DFT results

Compound, Symmetry, experiment, Method, Result
Sc₂GeSi₂, "Pmmn, No. 59", -, r2SCAN, crystallographic density Dx 4.05 g/cm3; signed distance to the hull of all other phases (positive above) 49 meV per atom; atomisation energy per atom 4.91 eV per atom; density of states at the Fermi level 0.55 per eV per atom
zinc-blende InP, -, "density = 4810 kg/m³, or 4.81 g/cm³ (zincblende, 298 K), cohesive energy = 3.48 eV per atom", r2SCAN, crystallographic density Dx 4.70 g/cm3; signed distance to the hull of all other phases (positive above) -281 meV per atom; atomisation energy per atom 3.27 eV per atom
CaZnNCl, "P6₃mc, No. 186", -, r2SCAN, crystallographic density Dx 3.86 g/cm3; signed distance to the hull of all other phases (positive above) 150 meV per atom; atomisation energy per atom 3.63 eV per atom
BeB₂, "Cmcm, No. 63", BeB2 (phase not stated): density = 2.42 g/cm³ (theoretical density), r2SCAN, crystallographic density Dx 2.21 g/cm3; atomisation energy per atom 5.50 eV per atom; density of states at the Fermi level 0.077 per eV per atom
As₂Kr, "P6₃/mmc, No. 194", -, r2SCAN+D4, crystallographic density Dx 4.08 g/cm3; signed distance to the hull of all other phases (positive above) 36 meV per atom
BaC₆, "R3̄m, No. 166", -, r2SCAN, crystallographic density Dx 4.08 g/cm3; signed distance to the hull of all other phases (positive above) -32 meV per atom; atomisation energy per atom 6.96 eV per atom; density of states at the Fermi level 0.21 per eV per atom
La₃Ru, "Pnma, No. 62", -, r2SCAN, crystallographic density Dx 6.90 g/cm3; signed distance to the hull of all other phases (positive above) 25 meV per atom; atomisation energy per atom 4.77 eV per atom; density of states at the Fermi level 1.04 per eV per atom
NaAlF₄, "Pnma, No. 62", -, r2SCAN, crystallographic density Dx 3.00 g/cm3; signed distance to the hull of all other phases (positive above) 41 meV per atom; atomisation energy per atom 4.94 eV per atom
Zr₂CoIrBi₂, "P4̄m2, No. 115", -, r2SCAN+rVV10, crystallographic density Dx 11.30 g/cm3; signed distance to the hull of all other phases (positive above) 17 meV per atom; atomisation energy per atom 5.53 eV per atom
LuCuZnAl, "F4̄3m, No. 216", -, r2SCAN, crystallographic density Dx 8.44 g/cm3; signed distance to the hull of all other phases (positive above) 65 meV per atom; atomisation energy per atom 3.70 eV per atom; density of states at the Fermi level 0.25 per eV per atom
Sr2Ni5Si3, P-3m1, -, r2SCAN, crystallographic density Dx 5.48 g/cm3; signed distance to the hull of all other phases (positive above) 23 meV per atom; atomisation energy per atom 4.61 eV per atom; density of states at the Fermi level 0.50 per eV per atom
NiCuBe₂, "P4/mmm, No. 123", -, r2SCAN, crystallographic density Dx 6.37 g/cm3; atomisation energy per atom 4.31 eV per atom; density of states at the Fermi level 0.31 per eV per atom
oxyapatite (Ca₁₀O(PO₄)₆), -, -, r2SCAN, crystallographic density Dx 3.09 g/cm3; signed distance to the hull of all other phases (positive above) 3 meV per atom; atomisation energy per atom 5.88 eV per atom
MoN, "Pm3̄m, No. 221", MoN (hexagonal): density = 9.18 g/cm³ (theoretical (full) density), r2SCAN, crystallographic density Dx 7.98 g/cm3; atomisation energy per atom 5.65 eV per atom; density of states at the Fermi level 0.384 per eV per atom
hexagonal delafossite YCuO₂, -, -, r2SCAN, crystallographic density Dx 5.00 g/cm3; signed distance to the hull of all other phases (positive above) 20 meV per atom; atomisation energy per atom 6.02 eV per atom
ZrRhSb, "F4̄3m, No. 216", -, r2SCAN+rVV10, crystallographic density Dx 8.48 g/cm3; signed distance to the hull of all other phases (positive above) -296 meV per atom; atomisation energy per atom 6.00 eV per atom